DFT results

vdW-DF3-opt2 predicts that B4S4Se3Te (P1) (remark: doubtful: it includes the strain energy of another functional's geometry) has an E_mix (ref. BSeS and BTeS, both P-1) of 3.586 meV/atom.